DFT results

| Crystal | Symmetry | Theory | Remark | Degree of elongation of the equilibrium particle shape | Particle flatness (Wulff model) | Fraction of the Wulff shape covered by the predominant {hkl} family [%] | Wulff-averaged surface energy [J/m^2] | ΔEf (5 nm particle) [eV per atom] | Wulff shape sphericity Ψ |
|---|---|---|---|---|---|---|---|---|---|
| monoclinic Cs2Zr27Bi18N18 | C2/m | r²SCAN | - | 1.12 | 4 | 67 | 0.26 | -1.122 | 0.63 |
| triclinic BaIrO5 | P-1 | r2SCAN+rVV10 | with most of the surface rearranged | 1.04 | 1.16 | 20 | 0.48 | -1.292 | 0.90 |
| NbPSe | Immm | r2SCAN+rVV10 | - | 1.15 | 1.71 | 61 | 0.81 | -0.731 | 0.83 |
| orthorhombic ordered Hf0.5Zr3.5Si5Se | Amm2 | r²SCAN | - | 1.14 | 5.11 | 72 | 0.63 | -0.792 | 0.60 |